Within r²SCAN+rVV10, one Ne atom in amorphous SiBCN network in which 8% of the atoms are hydrogen (simulation cell Si28B24N54C8H10) (site of lowest insertion energy in one supercell, nearest atom of the unperturbed glass 3.16 Å from its center, tightest contact Ne–H 3.17 Å) (remark: not checked against measurements; the glass is a bond-switching model) is found to have a solution energy (from the free gas, negative if bound) of -0.19 eV and a zero-point correction to the solution energy of 0.01 eV.

the Mn-doped Σ9 (221)[1-10] symmetric tilt grain boundary in fcc Ir (occupying Ir lattice sites, 2.25 solutes per nm²) was studied in r²SCAN + Landauer transport (remark: this method missed its lab check on pure metals' clean boundaries; what a magnetic solute adds depends strongly on the functional; may not be converged), where its specific resistance of one spin channel alone (spin up) equals 1.45 fΩ m² and its specific resistance of one spin channel alone (spin down) equals 1.62 fΩ m².

Within optB88-vdW//rev-vdW-DF2, the reaction cyclo[C(CH(CH)(CH2))CCHC(CH3)(O)CCH]* → CH3C(O)CCHC(CCH)CH(CH)CH2* on Ru(10-15) (remark: not checked against measurements) is found to have a reaction energy (each species adsorbed separately) of -0.48 eV.

wurtzite-type GaN with zinc substituted on 16.7% and hafnium on 16.7% of the cation sites (zero pressure, one Ga32Zn8Hf8N48 SQS) was studied in DFT-r2SCAN (remark: the same calculation in r2SCAN+rVV10 missed its lab check), where its optical permittivity perpendicular to c equals 5.89 and its optical permittivity along c equals 6.08.

Within LAK on r²SCAN geometries, an O atom (bonded to 1 In, 1 Ga and 1 Zn; 2.46 Å from the defect) at interstitial H (charge +1; as a hydroxyl; nearest metals Zn at 2.4 Å, Zn at 2.4 Å, Ga at 2.7 Å, In at 2.9 Å and Zn at 3.4 Å) in low-density a-InGaZnO4 (ρ = 4.75 g/cm³) (remark: such values missed their lab check; a learned potential made the glass) is found to have a quadrupole coupling C_Q of ¹⁷O of 4.81 MHz.

the 180° domain boundary on (21-30) in wurtzite Zn0.833Mg0.167O (an IDB* broken by a kink at every 2.5 cells, which steps forward by shifting these kinks along, for one random draw of 216 sites with no configurational averaging) was studied in r²SCAN+rVV10, where its mean bond length of Zn (inside a domain) equals 1.969 Å, its mean bond length of Mg (inside a domain) equals 1.959 Å, its mean bond length of Zn (at the wall) equals 1.968 Å and its mean bond length of Mg (at the wall) equals 1.956 Å.

The etch step (*O)SiF3 + H2S(g) → *OH + SiF3(SH)(g) (H2S breaking the last Si-O back bond; once the site has reacted with 2 HF) on amorphous SiO2 with a surface OH concentration of 4.1 × 10¹⁴ cm⁻² (four-coordinate Si site, Si-F = 1.56/1.57/1.57 Å and Si-O = 1.60 Å in the initial state, 1.60 Å bond dissociates, 1.45 nm² periodic cell) was studied in r²SCAN+rVV10 (remark: this method missed its lab check on barriers; one patch of a glass that a learned potential made; one site of one small amorphous model; the surface is metastable, as it has a lower form), where its activation barrier (from the adsorbed state) equals 1.50 eV, its transition-state energy (relative to the separated reactants) equals 1.08 eV and its reverse barrier (from the adsorbed products) equals 0.69 eV.

Within transition-state theory on optB88-vdW//r²SCAN+rVV10, the reaction N-H* + HfCp2Cl2 → N-Hf(C5H5)2Cl* + HCl (HfCp2Cl2 = dichlorobis(cyclopentadienyl)hafnium) on AlN(0001) with 3/4 ML NH2 and 1/4 ML NH3 on the top-layer Al atoms (cell footprint 1.00 nm², gas pressure set to 10 Pa) (remark: r2SCAN+rVV10 missed its lab check on sticking probabilities; a higher saddle may lie on the way; an upper limit; the polar slab has an unscreened field) is found to have a Arrhenius activation energy of the reaction from the adsorbed state (250 °C) of 1.65 eV, a log10 of the rate constant of the reaction from the adsorbed state in s⁻¹ (250 °C) of -3.5 and a log10 of the reaction probability per collision (250 °C) of -14.7.